Simulation summary

| Compound | Symmetry | System | Method | Remark | Result |
|---|---|---|---|---|---|
| amorphous Ga-Zn oxide (Ga:Zn = 1:2) | - | Zn atom (neighbours O at 1.86, 1.91 and 1.94 Å; nearest metal Zn at 2.76 Å; 2.15 Å from the defect) at an O vacancy (charge +2; the missing O was bonded to 3 Zn; nearest metals Zn at 2.1 Å, Zn at 2.7 Å, Zn at 2.7 Å, Ga at 3.2 Å and Zn at 3.3 Å) | r2SCAN ΔSCF | not checked against measurements; a learned potential made the glass; includes a lasting rearrangement of the glass; without the cell's charged background, about 0.2 eV higher per unit of positive charge | Zn 2p core-level shift (CLS) from the mean Zn binding energy in the pristine film 0.66 eV |
| Cu segregated to the coincidence interface between W(001) and TiN(001) | - | one solute atom per 0.80 nm², matched at 8:9 surface cells, rotated by 45°, TiN strained by -0.2% and -0.2% | RPBE | the same calculation in r2SCAN missed its lab check; an idealized interface, with no sites tried inside the TiN | change in Griffith work of interfacial separation per solute atom (Rice-Wang, negative if embrittling), solute on the TiN fracture surface 2.67 eV |
| MgO (magnesium monoxide) | - | In_{Mg}, charge +1 | r2SCAN + T-matrix | not checked against measurements; the defect's scattering is probably a little low; a charged defect's resonance can depend on the cell's size | lowest resonant phonon-scattering frequency, sharp or broad, from the scattering phase shifts 5.1 THz |
| hydroxylated monoclinic HfO2(-111), with 2.3 terminal OH and 2.3 bridging OH per nm² | - | ordered monolayer of the aminosilane C10H17NSi (O-H* + R-SiMe2(NMe2) → O-SiMe2R* + HNMe2, R = phenyl), 2.29 molecules per nm², 1 per cell | BEEF-vdW on rev-vdW-DF2 geometries | this kind of calculation missed its lab check; such changes were mostly too negative | ΔΦ (vacuum level shift, no band bending) -0.16 eV |
| Cl-terminated Si(100)-(2×1), one Cl per dimer atom | - | etch step (*O)2(*SiCl)SiCl + Cl(g) → (*O)(*SiCl)SiCl2 + *O• (Cl• breaking the Si-O back bond, from the Si side; O inserted in two of its back bonds), 1.18 nm² cell | r2SCAN+rVV10 | without the halogen atom's spin-orbit coupling | zero-point correction to the adsorption energy before reaction 0.01 eV |
| NiSi (nickel monosilicide) | Pnma | self-supporting film (orientation (001), thickness 0.84 nm), 12 atomic layers, both faces Si-terminated and cut 0.59 Å above the next Ni layer, 300 K, current along [100] | PBEsol on rescaled r2SCAN geometries | not checked against measurements; run without spin, though it may be magnetic | ratio of electrical conductivity to that of the bulk for a common constant relaxation time 0.379 |
| Pt(111)-(2×2)-O (θ = 1/4, fcc sites) | - | O atom (in CO; bonded to C) of the adsorbed product of the step Ru(dmbd)(CO)3 → Ru(dmbd)(CO)2* + CO* (dmbd = 2,3-dimethylbutadiene), coverage 0.94 per nm² | PBEsol ΔSCF on r2SCAN+rVV10 geometries | its lab check passed, but had no case like this; the program warned about the relaxation's electronic state; the product may have lower forms | binding energy of the O 1s photoemission line (zero at the Fermi level, calibrated using one measured line) 532.80 eV |
| amorphous Si2N2O terminated with 1.7 NH2, 3.4 OH and 3.4 NH groups per nm² | - | etch step (*N)(*O)2Si(NH2) + HF(g) → (*N)(*O)2SiF + NH3(g) (HF replacing NH2, with a neighbouring group of the surface as the proton's relay), at the Si that starts bonded to O at 1.63, O at 1.64, N at 1.71 and N at 1.72 Å, whose 1.71 Å bond breaks, 1.18 nm² cell | r2SCAN+rVV10 | one patch of a glass that a learned potential made; one site of one small amorphous model; the surface is metastable, as it has a lower form | ZPE correction to the activation energy from the adsorbed state 0.05 eV; ZPE correction to ETS (referenced to the separated reactants) 0.15 eV; ZPE correction to the reactant adsorption energy 0.09 eV |
| bixbyite Y2O3 exposing an adsorbate-free (111) plane | - | Cl atom (bonded to 3 Y of the surface) of reacted HfCl4 (split into Cl3Hf (on O and Y) and Cl (on Y)), coverage 0.52 per nm² | HSE06 ΔSCF on r2SCAN+rVV10 geometries | not checked against measurements; other products may be lower | Cl 2p3/2 core-electron binding energy shift (ΔCEBE) relative to Cl bound to Hf in an isolated HfCl4 molecule -3.07 eV |
| β-trisilicon tetranitride | - | Ir_{Si}, charge -2, spin 1/2, about C1 symmetry, nucleus: N with 2 Si at 1.64 Å and 1 Ir at 2.14 Å, 2.14 Å from the atom with the most spin | DFT-HSE06 | the ground state is unsure | PAW-sphere p spin population of the atom 0.063 electrons |
| fluorinated (-111) facet of m-HfO2 carrying 18.3 F per square nanometre | - | reaction Hf* + F* + CH3COOH(g) → Hf(CH3COO)* + HF(g) at a top Hf atom (originally bonded to 6 F; already out on the surface, 6.3 Å from its lattice site), in a rebuilt form of the surface, 1.31 nm² cell | r2SCAN+rVV10 | not checked against measurements; the surface has many rebuilt forms, and lower ones may exist; the surface is metastable, as it has a lower form | ligand uptake energy (negative = exothermic) -0.62 eV |
| amorphous Ga-Zn mixed oxide with a molar Ga-to-Zn ratio of 5:1 | - | O atom (bonded to 2 Ga and 1 Zn; 3.58 Å from the defect) at an O vacancy (charge 0; the missing O was bonded to 3 Ga; nearest metals Ga at 1.6 Å, Ga at 1.7 Å, Ga at 2.1 Å, Zn at 2.8 Å and Ga at 3.0 Å) | DFT-r2SCAN | such values missed their lab check; a learned potential made the glass; the sign means little, as η is near 1 | C_Q(¹⁷O) 5.38 MHz; asymmetry ηQ of the quadrupole coupling tensor 0.90 |
| one N atom on free-standing monolayer h-BN with a single B vacancy whose 3 rim atoms are replaced by O | - | - | HSE06-D3(BJ) on r2SCAN+rVV10 geometries | barely checked against measurements; bonds of the sheet break open; a lower state that displaces an atom of the sheet isn't counted | deepest-site binding energy relative to ½ N2 (negative if favourable) 4.45 eV; ΔE vs a pristine-sheet adatom (deepest site) -0.22 eV |
| homogeneous gas-phase protolytic reaction between Ta(NH2)I4 and NH3 producing Ta(NH2)2I3 and HI | - | - | transition-state theory with Eckart tunneling on CCSD(T)//ωB97X-D3(BJ) | the same calculation in ωB97M-V missed its lab check on rates; its basis overbinds saddles with such heavy atoms, so the barrier is probably too low | base-10 logarithm of the limiting high-pressure rate constant k∞ in cm³ molecule⁻¹ s⁻¹ at 100 °C -17.2; base-10 logarithm of the limiting high-pressure rate constant k∞ in cm³ molecule⁻¹ s⁻¹ at 200 °C -16.4; base-10 logarithm of the limiting high-pressure rate constant k∞ in cm³ molecule⁻¹ s⁻¹ at 300 °C -15.8; base-10 logarithm of the limiting high-pressure rate constant k∞ in cm³ molecule⁻¹ s⁻¹ at 400 °C -15.4 |
| 4H-carborundum | P6_3mc | pair made of vanadium substituting for silicon and sulfur substituting for carbon, 4H polytype, charge +1, C3v symmetry | DFT-r2SCAN | - | average distance between the defect S atom and 3 neighboring Si atoms 2.176 Å; net spin magnetic moment 2 μ_B |
| Si dangling bond with two Si back bonds and one O back bond near the Si(001)/HfO2 interface after S addition | - | 0.5 Å into the Si from interface 1, the upper (001) face of Si against HfO2 | HISS | one site in one model; shallow levels aren't counted; a lower structure may be missing; the passivant also bonds to other atoms; the defect moves or rebonds away from this site | stable charge state q for EF = EV (Si) 1 e; q at EF = E_CBM of Si -1 e |
| Si2Cl6* → SiCl2SiCl3* + Cl* step on Si-terminated t-MoSi2(112) at a C6H6 precoverage of 1.8 nm⁻² | - | 1.65 nm² cell | RPBE//rev-vdW-DF2 | - | saddle-point energy with respect to the gaseous reactant 1.23 eV |
| reaction Al(C2H5)2(Cp)* → Al(C2H5)2* + (Cp)* on Al-terminated RuAl(100) | - | - | r2SCAN+rVV10//rev-vdW-DF2 | the same calculation in rev-vdW-DF2 missed its lab check; an adsorbate's ring lies on the surface, and has nearly left its metal | Ea from the adsorbed reactant 0.35 eV |
| a-InGaZnO4 surface at a coverage of 6.9 OH/nm² | - | band of the antisymmetric C-H stretch of CH3 bonded to C (6 modes per cell) at the reacting site before the step O-SiH2(NHtBu)* + H2O → O-SiH2(OH)* + tBuNH2 (earlier: SiH2(NHtBu)2 binds at O-H and loses NHtBu as tBuNH2), 1.2 nm² cell | DFT-PBEsol | such values missed their lab check in r2SCAN+rVV10; one small patch, and a learned potential made the glass | harmonic freq. (intensity-weighted avg.) 3023 cm^-1 |
| amorphous In-Ga mixed oxide with a molar In-to-Ga ratio of 2:1 | - | O atom (neighbours Ga at 1.89 Å (which has 4 O), Ga at 1.94 Å (4 O), In at 2.39 Å (6 O); 3.24 Å from the defect) at an O vacancy (charge 0; the missing O was bonded to 1 In and 2 Ga; nearest metals In at 1.7 Å, Ga at 1.8 Å, Ga at 2.5 Å, Ga at 3.3 Å and In at 3.4 Å) | r2SCAN with a full core hole | such values missed their lab check; a learned potential made the glass; includes a lasting rearrangement of the glass | E_onset(with defect) − E_onset(without defect) for the same atom's O K-edge absorption 0.38 eV; O K-edge XANES centroid shift (same atom, with defect minus without) -0.29 eV |
| AlN (aluminium nitride) | - | C_{Al}, net spin 1 μB at charge 0 and 0 μB at charge -1 | HSE06 + one-dimensional multiphonon theory | such values missed their lab check badly, and real capture can be far faster | electron trapping cross-section at 300 K, direct multiphonon mechanism, trap charge 0 before capture 5.7e-15 cm²; electron trapping cross-section at 150 K, direct multiphonon mechanism, trap charge 0 before capture 8.7e-15 cm²; electron trapping cross-section at 450 K, direct multiphonon mechanism, trap charge 0 before capture 4.3e-15 cm²; electron capture coefficient Cn at 300 K by direct multiphonon capture, initial charge state 0 1.2e-07 cm³/s; apparent activation energy for thermally activated electron capture, from σn(T) near 300 K, capture at charge 0 -0.02 eV |
| Ti2N | P42/mnm | Ga on Ti's site | PBEsol on r2SCAN geometries | not checked against measurements | defect formation energy of dissolved Ga, chemical potentials fixed by bulk Ga and bulk Ti 3.10 eV |
| gas-phase ion-pair formation e⁻ + CoCp(SMe2) → Co(SMe2)⁺ + Cp⁻ + e⁻ | - | - | PBE0-D3(BJ)//ωB97X-D3(BJ) | not checked against measurements | 0 K thermochemical limit for the reaction 7.56 eV |
| GaAs (gallium monoarsenide) | - | B_{Ga}-As_{Ga}, in its lowest form at each charge | DFT-r2SCAN | - | E(+1/0) - E_VBM 0.51 eV; pressure coefficient of the (+1/0) charge transition level with respect to the valence band edge 9 meV/GPa; pressure coefficient of the depth of the (+1/0) charge transition level below the conduction band edge 101 meV/GPa |
| elementary step WO2* → WO* + O* on Si-terminated WSi2(112) (tetragonal phase) at an initial O* coverage of 12.1 nm⁻² | - | 1.24 nm² cell | RPBE//rev-vdW-DF2 | the surface itself rearranges; the layer rearranges into a higher form than its reference, and a lower one may exist; may include a further rebuilding of the surface; any barrier to entering the layer is left out; no saddle, and the path may rise further | Ea,app along the proposed path (gas-phase reactant as reference) -1.58 eV |
| a 3-atom Re cluster on bare ZrN(100) | - | unreacted with the surface | RPBE | the same calculation in r2SCAN+rVV10 missed its lab check; the program warned about an electronic state | E(heaped or upright) − E(flat-lying) 0.66 eV |
| α-cristobalite SiO2(101) slab bearing 4.9 single silanols (≡Si-OH) per square nanometer of surface | - | band of the B-O stretch of O bonded to B and Si (one mode per cell) at the reacting site after the step O-SiMe3* + BCl3 → O-BCl2* + SiMe3Cl (earlier: SiMe3(NMe2) binds at O-H and loses NMe2 as HNMe2), 1.6 nm² cell | DFT-PBEsol | not checked against measurements; the product may have lower forms; rough, from few k-points | in-plane IR intensity per cell (x + y) 170 km/mol |
| hydrogen interstitial (H_i) in a-In-Al-Zn-O with In:Al:Zn = 3:1:2 | - | mean over sites | DD-PBE0 | a learned potential made the glass; not checked against measurements; some of its traps are shallow in r2SCAN, and may ionise in a larger cell | ΔE(hydride → OH beside 2 trapped e⁻, q = -1) -0.55 eV |
| lone Pt ad-atom on Cu(110) | - | - | transition-state theory on r2SCAN+rVV10 | this method missed its lab check on barriers | single-path hopping rate in the second most favourable direction at 25 °C 2.1e-24 s⁻¹; single-path hopping rate in the second most favourable direction at 100 °C 3.6e-17 s⁻¹; single-path hopping rate in the second most favourable direction at 250 °C 6.4e-09 s⁻¹; single-path hopping rate in the second most favourable direction at 400 °C 0.00024 s⁻¹ |
| elementary step *Al(N(CH3)3) → *Al + *N(CH3)3 on the Al termination of NiAl(100) | - | - | harmonic transition-state theory on r2SCAN+rVV10//rev-vdW-DF2 | the same calculation in rev-vdW-DF2 missed its lab check on barriers | lg(k_fwd/s⁻¹) at 200 °C 3.1; lg(k_fwd/s⁻¹) at 300 °C 4.9; lg(k_fwd/s⁻¹) at 400 °C 6.2; log10 of the reverse rate constant in s⁻¹ at 300 °C, per site at unit coverages 5.9 |
| vapor-phase conversion of NiCl2 and Ga(CH3)3 into Ni(CH3)Cl and Ga(CH3)2Cl by exchange of ligands | - | - | PBE0-D3(BJ)//ωB97X-D3(BJ) | not checked against measurements | reaction enthalpy ΔHr (298 K) 5.9 kJ/mol |
| amorphous Ga-Zn mixed oxide with a molar Ga-to-Zn ratio of 2:1 | - | O atom (bonded to 3 Ga; 2.75 Å from the defect) at an O vacancy holding one H (charge -1; as H on metal; the missing O was bonded to 3 Ga; nearest metals Ga at 1.7 Å, Ga at 1.8 Å, Ga at 2.2 Å, Zn at 2.9 Å and Ga at 3.1 Å) | HSE06 on r2SCAN geometries | such values missed their lab check; a learned potential made the glass; metals trap two of the electrons | C_Q(¹⁷O) 6.03 MHz |